rev-vdW-DF2 gives NH3 on C2H5/Ru(10-15) at a precoverage of 5.9 C2H5/nm² (simulation cell of 1.35 nm² in the surface plane) (remark: the layer has a lower arrangement that the search missed; the search may have missed a lower arrangement of the layer) a minimum bond length from adsorbed-species nitrogen to surface ruthenium of 2.19 Å and a longest intra-adsorbate N-H bond length of 1.03 Å.